DFT results

compound & case & functional & lg(k_rev/s⁻¹) at 300 °C, site-normalised, unit coverages & log10 of the reactive uptake coefficient per gas-surface collision at T = 300 °C \\
\hline
reaction Al(hfac)(CH3)2* → Al(hfac)(CH3)* + CH3* on Ru(0001) & hfac: hexafluoroacetylacetonate & harmonic transition-state theory on RPBE//rev-vdW-DF2 & 3.9 & -10.3 \\